Crystal, System, Functional, Remark, Average O-Si bond length to the surface [Å], Mean Bader charge of the largest adsorbed fragment of a molecule [e], "Change in cell dipole moment relative to the uninhibited surface, positive with the positive end outward [e Å]"
"methylated amorphous SiO2 (a model of SiOCH), with 2.8 Si-CH3 and 1.4 OH per nm²", "full inhibitor layer of phenol (bound by phenol → C6H5O* + H*, opening a bond of the surface), 1.45 nm² cell, 3.4 molecules per nm²", r2SCAN+rVV10, one patch of a glass that a learned potential made; the slab may have a lower form; this layer may not form, 1.64, -0.83, 0.01
amorphous Si3N4 surface with 4.3 NH2 nm⁻² and 4.3 NH nm⁻², "full inhibitor layer of octylphosphonic acid (bound by OctPO3H2 + NH2* → PC8H18O3* + NH3), surface cell area 1.16 nm², 4.3 molecules nm⁻²", r2SCAN+rVV10, one patch of a glass that a learned potential made; some protons have moved; the slab has a lower form, 1.64, -1.02, -0.98
2×1-reconstructed Si(100) with both atoms of each dimer terminated by one H apiece, "full inhibitor layer of butanal (bound by butanal + H* → C4H9O*), surface cell area 1.18 nm², 6.8 molecules nm⁻²", r2SCAN+rVV10, this layer may not form, 1.66, -0.84, 0.68